NaInTa2S4 (R-3m, no. 166); r²SCAN+rVV10; photon-energy span of the hyperbolic band: 0.06 eV; chroma in the L*a*b* color space: 6; CIELAB L*: 62; a* (redness/greenness): 3; b* color value (+ yellow, − blue): -5; lowest principal plasma energy: 0.37 eV
KGeSiH (P63mc, no. 186); r²SCAN; crystallographic density Dx: 2.79 g cm⁻³; decomposition energy (negative if stable): 7 meV atom⁻¹; cohesive energy (E_coh): 3.12 eV/atom